{"compound": "P21/m Bi2In4S9(101) on P-3m1 ThCu2P2(0001)", "method": "r²SCAN+rVV10 with HSE06 band edges", "valence offset (film less substrate) [eV]": -1.84, "conduction offset (film less substrate) [eV]": 0.116}
{"compound": "sodium bromide (100) on zinc diselenide (100)", "method": "r²SCAN+rVV10 with HSE06 band edges", "valence offset (film less substrate) [eV]": -1.82, "conduction offset (film less substrate) [eV]": 1.86}